Formula & Functional & Result \\
\hline
CsAu(110)/MnO(100) heterojunction & r2SCAN+rVV10 with HSE06 band edges & VBO (film relative to the substrate) 0.64 eV; CBO (film relative to the substrate) -1.29 eV \\
Pd2Ge(10-10)/Pd3Te2(010) stack & r2SCAN+rVV10 & minimum distance across the interface d_min 2.45 Å; contact potential V_c -0.05 eV \\